formula; symmetry; system; method; remark; initial-state Mo 3d binding-energy shift from the perfect crystal (mean over 2 atoms 2.4 Å from the defect's centre) [eV]; initial-state S 2p binding-energy shift from the perfect crystal (one atom 2.4 Å from the defect's centre) [eV]; initial-state S 2p binding-energy shift from the perfect crystal (mean over 2 atoms 2.6 Å from the defect's centre) [eV]; initial-state S 2p binding-energy shift from the perfect crystal (mean over 2 atoms 3.2 Å from the defect's centre) [eV]; initial-state Mo 3d binding-energy shift from the perfect crystal (mean over 2 atoms 3.3 Å from the defect's centre) [eV]; initial-state S 2p binding-energy shift from the perfect crystal (mean over 2 atoms 3.4 Å from the defect's centre) [eV]
molybdenite (molybdenum disulfide); P63/mmc, no. 194; defect pair of a rhenium dopant on a molybdenum site and a carbon dopant on a sulfur site, 2H stacking, cell parameters taken from experiment, defect charge -1; r²SCAN; such values missed their lab check, which had only other elements; -0.61; -0.38; -0.29; -0.27; -0.30; -0.49